Simulation summary

We ran PET-OMat-S (machine-learned potential) on MnFePt2 [I-4m2] (remark: not the ground state) and found that its cell volume per atom is 13 Å³ per atom.
When FeCoPtNi [Pmmm] (+2% biaxial strain in the (001) plane) is calculated with EAM (force field), the cell volume per atom is 12 Å³ per atom.
We ran MACE-MPA-0 (machine-learned potential) on Tl$_3$Cl$_2$Br [P-6m2, hexagonal] and found that its cell volume per atom is 36 Å³ per atom.
We ran DFT (PBEsol) on Mn$_3$Fe$_3$Ni$_2$ [P4mm, tetragonal] (remark: doubtful) and found that its cell volume per atom is 10 Å³ per atom.